Simulation summary

monoclinic Zr6MoAg (space group C2/m, no. 12), (100) facet, film thickness 7.0 Å; DFT (LDA); DOS near EF (about ±0.2 eV): 1.249 states/eV per atom
hexagonal PtAuAg2 (space group P-6m2, no. 187); DFT (LDA); DOS near EF (about ±0.2 eV): 0.346 states/eV per atom; average Fermi velocity: 9.297 10⁵ m/s